First-principles data

| compound | symmetry | system | theory | remark | result |
|---|---|---|---|---|---|
| Ta2RuCu | Cmmm | - | DFT-PBEsol | - | density of states within about 0.2 eV of the Fermi energy 0.720 states/eV per atom; average band velocity magnitude at E_F 4.848 10⁵ m/s; shear modulus (VRH average) 74.68 GPa; Hill Young's modulus E_H 202.6 GPa; Drude plasma energy ħω_p averaged over directions 5.958 eV; bulk resistivity × MFP, directional mean 7.935 10⁻¹⁶ Ω m² |
| CV2 | P-3m1 | [0001]–[1-100] shear strain: +3.6% | MS0 | - | density of states within about 0.2 eV of the Fermi energy 0.429 states/eV per atom; average band velocity magnitude at E_F 2.449 10⁵ m/s; E_strain 4.369 meV per atom; tangential stress 1.343 GPa |
| RhPdZnAl | P4mm | - | DFT (LDA) | - | density of states within about 0.2 eV of the Fermi energy 0.291 states/eV per atom; average band velocity magnitude at E_F 6.108 10⁵ m/s |
| WTaNbRu3 | P4mm | - | r²SCAN+rVV10 | - | density of states within about 0.2 eV of the Fermi energy 0.788 states/eV per atom |
| Al4NAs3 | Amm2 | - | mBEEF | doubtful: the average over energy may be far from the value at the Fermi level itself, and can even change the other way | density of states within about 0.2 eV of the Fermi energy 0.057 states/eV per atom |
| Zn2InAl2 | I4/mmm | - | DFT-HSE06 | - | density of states within about 0.2 eV of the Fermi energy 0.247 states/eV per atom |
| ScGe | Cmcm | (001) biaxial strain, ε = +0.8% | DFT-r2SCAN | - | density of states within about 0.2 eV of the Fermi energy 0.467 states/eV per atom; average band velocity magnitude at E_F 4.789 10⁵ m/s; E_strain 1.665 meV per atom; ⟨σ_∥⟩ (tension positive) 1.617 GPa |
| PtTe2 | P-3m1 | +1% uniaxial strain along [11-20], other dimensions held | r²SCAN+SOC | - | density of states within about 0.2 eV of the Fermi energy 0.389 states/eV per atom; average band velocity magnitude at E_F 4.780 10⁵ m/s; E_strain 1.236 meV per atom; stress along the uniaxial loading direction (positive for tension) 1.441 GPa |
| Rh3PtAl4 | P4/mmm | - | LAK | - | density of states within about 0.2 eV of the Fermi energy 0.391 states/eV per atom |
| CaRhSi3 | I4mm | - | optB88-vdW | - | density of states within about 0.2 eV of the Fermi energy 0.381 states/eV per atom |
| CoSi | Immm | - | r²SCAN+rVV10 | - | density of states within about 0.2 eV of the Fermi energy 0.519 states/eV per atom; average band velocity magnitude at E_F 3.054 10⁵ m/s |
| YPdZn | Cmcm | - | HISS | - | density of states within about 0.2 eV of the Fermi energy 0.428 states/eV per atom |
| AlCo3Pt2 | P2/m | - | AM05 | - | density of states within about 0.2 eV of the Fermi energy 1.281 states/eV per atom; spin polarization near the Fermi level -54.88 %; highest spin magnetic moment among all atomic sites 1.298 μB |
| AgAl4 | R-3m | - | DFT (LDA) | - | density of states within about 0.2 eV of the Fermi energy 0.309 states/eV per atom |
| NbRu3 | P63/mmc | on the lattice of WRu3 | MS0 | - | density of states within about 0.2 eV of the Fermi energy 1.316 states/eV per atom |
| TiCu2Ga | F-43m | - | DFT-HSE06 | - | density of states within about 0.2 eV of the Fermi energy 0.415 states/eV per atom; average band velocity magnitude at E_F 4.880 10⁵ m/s |
| delta-Pd2Al3 | P-3m1 | +2% biaxial strain in the (11-20) plane, other dimensions held | WC | - | density of states within about 0.2 eV of the Fermi energy 0.243 states/eV per atom |
| Zr2Ga | I4/mcm | - | DFT-PBEsol | - | density of states within about 0.2 eV of the Fermi energy 0.974 states/eV per atom |
| Sc3Bi2Se | Immm | with the lattice vectors of Sc3Sb2Se | DFT-PBEsol | - | density of states within about 0.2 eV of the Fermi energy 0.402 states/eV per atom |
| CdCuSb | F-43m | - | HSE12+SOC | - | density of states within about 0.2 eV of the Fermi energy 0.226 states/eV per atom; average band velocity magnitude at E_F 8.677 10⁵ m/s |
| CaCu2Sn2 | C2/m | under uniaxial strain of -0.5% in the [001] direction | r²SCAN+D3(BJ) | - | density of states within about 0.2 eV of the Fermi energy 0.350 states/eV per atom; E_strain 0.197 meV per atom; stress along the uniaxial loading direction (positive for tension) -0.520 GPa |
| Au4CuIn | C2/m | - | DFT-r2SCAN | - | density of states within about 0.2 eV of the Fermi energy 0.287 states/eV per atom; Drude plasma energy ħω_p averaged over directions 8.248 eV; bulk resistivity × MFP, directional mean 9.051 10⁻¹⁶ Ω m² |
| TaNi6Sn | P4/mmm | +2% biaxial strain in the (110) plane | r²SCAN+rVV10 | - | density of states within about 0.2 eV of the Fermi energy 0.579 states/eV per atom; E_strain 11.89 meV per atom; ⟨σ_∥⟩ (tension positive) 7.540 GPa |
| B20 PtAl | P213 | - | DFT-PBEsol | - | density of states within about 0.2 eV of the Fermi energy 0.202 states/eV per atom |